## GaAlIn2Sc8 (No. 44)
PET-MAD-S 1.6 (machine-learned potential) results
bulk elastic modulus: 67 GPa

## Ta3AsP2 (Fdd2)
PET-MAD-S 1.6 (machine-learned potential) results
bulk elastic modulus: 173 GPa

## KLiZnTe2 (P3m1)
GGA-PBEsol results
C13: 13.28 GPa
C33: 43.52 GPa
C44: 14.50 GPa
Poisson's ratio (Voigt–Reuss–Hill average): 0.260
v_L (polycrystal): 3.273 km s⁻¹
v_t (polycrystal): 1.864 km s⁻¹

## Mg2Be2Se3S (No. 8)
DD-r2SCANH results
calculated minimum direct band gap: 4.498 eV